DFT results

crystal; space group; functional; density of electronic states at εF [per eV per atom]
Ni₂CuZn₄; I4/mmm; r2SCAN meta-GGA; 0.35
LaBiScO2; Cmcm; r2SCAN meta-GGA; 0.13
Sr₅AgIn₄; P4/mmm; r2SCAN meta-GGA; 0.54
V₆Zn₇; R3̄m; r2SCAN meta-GGA; 0.52
Mg₃HfIr₄; P4/mmm; r2SCAN meta-GGA; 0.32
CoSe5; P2/m; r2SCAN meta-GGA; 0.51
YNiSb; P6₃/mmc; r2SCAN meta-GGA; 0.42
Ti6PdPt; Pm-3; r2SCAN meta-GGA; 0.79
CrFeB₂; Pmc2₁; r2SCAN meta-GGA; 0.42
Ba₈GeN₂; C2/m; r²SCAN+rVV10; 0.42
hexagonal diplatinum silicide; -; r2SCAN meta-GGA; 0.18
LiCeGe₂; Pnma; r2SCAN meta-GGA; 0.27
TlNiPu2S4; Cmcm; r2SCAN meta-GGA; 0.34
Ta3Nb8; C2/m; r2SCAN meta-GGA; 1.35
Zr2TaFe8Al; R3m; r2SCAN meta-GGA; 0.54
MnPd3In; C2/c; r2SCAN meta-GGA; 0.34
SrCu2GaAl; P4/nmm; r2SCAN meta-GGA; 0.47
Mg₄Pd₂AgAu; R3̄m; r2SCAN meta-GGA; 0.33
FePt₂Sn₄; R3̄m; r2SCAN meta-GGA; 0.41
CeAsOSe2; P21/m; r2SCAN meta-GGA; 0.67
MgNiBN; P4/nmm; r2SCAN meta-GGA; 0.12
Au4GeBi2; P21/m; r2SCAN meta-GGA; 0.36
Ru₂IrGa₃; P4/mmm; r2SCAN meta-GGA; 0.58
Cr₂RhC; R3m; r2SCAN meta-GGA; 0.82
La₃RhTe₂; I4/mmm; r²SCAN+rVV10; 0.68
YMg4Ga2; P42/mnm; r2SCAN meta-GGA; 0.44
Sc₃IrC₄; Immm; r2SCAN meta-GGA; 0.28
TlAg₂RuBr₈; P2/m; r²SCAN+rVV10; 0.27
WNi₁₂Ge₃; P4/mmm; r2SCAN meta-GGA; 0.58
BaYMg₂Au₄; R3̄m; r2SCAN meta-GGA; 0.49
URh₅Zn₂; I4/mmm; r2SCAN meta-GGA; 0.48
Mn₂Pt₅In; Pbam; r2SCAN meta-GGA; 0.29